r2SCAN+rVV10 predicts that the reaction Si2H6(g) → SiH3* + SiH3* (dissociative adsorption) at two neighbouring rebonded atoms at a step's foot (bare Ge and bare Ge) on otherwise H-covered Si(001)-2×1 with rebonded SB steps (4.73 nm² cell) has a distance between Si and Ge at the transition state, the shorter of two bonds the reaction forms of 2.88 Å, a distance between Si and Ge at the transition state, the longer of two bonds the reaction forms of 3.00 Å, a TS bond length of the Si–Si bond that is cleaved of 2.41 Å and a lower bound on the imaginary vibrational wavenumber of the transition state of 88 cm-1.